Computed values

Calculations on one impact of a neutral 35 eV Ar atom on bare Mo(110) slab (incident along the normal, on a line that passes 0.87 Å from Mo at the top and 0.84 Å from Mo 2.1 Å below the top, slab at 0 K) with r2SCAN molecular dynamics (remark: one trajectory, not a mean) yield a largest depth attained by Ar along the inward normal from the uppermost host atom (negative above it) of -0.79 Å, a closest-approach distance r_min of the projectile to any molybdenum atom of 1.52 Å and a highest recoil energy among the slab's molybdenum atoms of 13.01 eV. With r2SCAN molecular dynamics, we obtain for one impact of a neutral 25 eV Ar atom on NH2/NH-terminated amorphous Si3N4 after structural rearrangement (incident along the normal, aimed at a point 0.1 Å from the highest Si atom, on a line that passes 0.60 Å from H 0.7 Å above the top and 0.66 Å from N at the top, slab at 0 K) (remark: one trajectory, not a mean; a learned potential made the glass) a largest depth attained by Ar along the inward normal from the uppermost host atom (negative above it) of 0.25 Å, a closest-approach distance r_min of the projectile to any hydrogen atom of 1.61 Å, a closest-approach distance r_min of the projectile to any nitrogen atom of 1.78 Å and a closest-approach distance r_min of the projectile to any silicon atom of 2.13 Å. With r2SCAN molecular dynamics, we obtain for one impact of a neutral 50 eV Ar atom on bare Cu(111) slab (incident along the normal, aimed at a point 0.1 Å from the middle of the widest gap between the top atoms, on a line that passes 1.36 Å from Cu at the top and 1.47 Å from Cu at the top, slab at 0 K) (remark: one trajectory, not a mean) a largest depth attained by Ar along the inward normal from the uppermost host atom (negative above it) of 1.82 Å, a closest-approach distance r_min of the projectile to any copper atom of 1.53 Å and a highest recoil energy among the slab's copper atoms of 7.80 eV. With r2SCAN molecular dynamics, we obtain for one impact of a neutral 5 eV Ar atom on (0001) face of graphite (target at 0 K, bombarded at 45° to the normal, line of incidence 1.90 and 0.92 Å from two C atoms in the top surface plane) (remark: one trajectory, not a mean) a largest depth attained by Ar along the inward normal from the uppermost host atom (negative above it) of -2.02 Å and a closest-approach distance r_min of the projectile to any carbon atom of 2.34 Å. Calculations on one impact of a neutral 35 eV Ar atom on rearranged form of amorphous SiO2 with F (incident along the normal, aimed at a point 0.1 Å from the middle of the widest gap between the top atoms, on a line that passes 1.84 Å from F 0.5 Å below the top and 1.56 Å from O 1.2 Å below the top, slab at 0 K) with r2SCAN molecular dynamics (remark: one trajectory, not a mean; a learned potential made the glass) yield a largest depth attained by Ar along the inward normal from the uppermost host atom (negative above it) of 4.04 Å, a closest-approach distance r_min of the projectile to any fluorine atom of 2.01 Å, a closest-approach distance r_min of the projectile to any oxygen atom of 1.63 Å and a closest-approach distance r_min of the projectile to any silicon atom of 1.83 Å. With r2SCAN molecular dynamics, we obtain for one impact of a neutral 50 eV Ar atom on adsorbate-free monoclinic HfO2(-111) (incident along the normal, aimed at a point 0.1 Å from the highest atom, which is O, on a line that passes 0.10 Å from O at the top and 1.82 Å from Hf 0.9 Å below the top, slab at 0 K) (remark: one trajectory, not a mean) a largest depth attained by Ar along the inward normal from the uppermost host atom (negative above it) of 0.05 Å, a closest-approach distance r_min of the projectile to any hafnium atom of 2.13 Å, a closest-approach distance r_min of the projectile to any oxygen atom of 1.30 Å, a highest recoil energy among the slab's oxygen atoms of 20.25 eV and a highest recoil energy among the slab's hafnium atoms of 4.82 eV. With r2SCAN molecular dynamics, we obtain for one impact of a neutral 15 eV Ar atom on MoS2 monolayer (incident along the normal, aimed at a point 0.1 Å from the highest Mo atom, on a line that passes 1.77 Å from S at the top and 1.80 Å from S at the top, slab at 0 K) (remark: one trajectory, not a mean) a largest depth attained by Ar along the inward normal from the uppermost host atom (negative above it) of -0.64 Å, a closest-approach distance r_min of the projectile to any molybdenum atom of 2.28 Å, a closest-approach distance r_min of the projectile to any sulfur atom of 2.16 Å, a highest recoil energy among the slab's sulfur atoms of 1.98 eV and a highest recoil energy among the slab's molybdenum atoms of 2.18 eV. Calculations on one impact of a neutral 35 eV Ar atom on clean Si(100) (p(2×2), buckled dimers) (incident along the normal, on a line that passes 1.79 Å from Si at the top and 0.84 Å from Si 1.4 Å below the top, slab at 0 K) with r2SCAN molecular dynamics (remark: one trajectory, not a mean) yield a largest depth attained by Ar along the inward normal from the uppermost host atom (negative above it) of 1.65 Å, a closest-approach distance r_min of the projectile to any silicon atom of 1.62 Å and a highest recoil energy among the slab's silicon atoms of 7.02 eV.